First-principles data

According to DD-PBE0 on HSE06 geometries, an Au dopant on a Si site in 4H-silicon carbide (4H polytype, charge +1, spin 1, on the hexagonal site of Si, about Cs symmetry, nucleus: C with 3 Si at 1.87 to 1.90 Å and 1 Au at 2.09 Å, 3.45 Å from the atom with the most spin, mean of 2 alike) (remark: the ground state is unsure) has an isotropic ¹³C hyperfine coupling a of 4.51 MHz, an axial ¹³C hyperfine coupling b (A∥ = a + 2b) of 6.65 MHz and a net spin on the atom (in its Voronoi cell) of 0.155 electrons.
At the DD-PBE0 on HSE06 geometries level, substitutional Co in C (carbon) (#227) (charge -1, spin 1, about C3v symmetry, nucleus: C with 4 C at 1.51 to 1.55 Å, 2.6 Å from the atom with the most spin, mean of 3 alike) shows an isotropic ¹³C hyperfine coupling a of 5.51 MHz, an axial ¹³C hyperfine coupling b (A∥ = a + 2b) of 0.96 MHz and a net spin on the atom (in its Voronoi cell) of 0.013 electrons.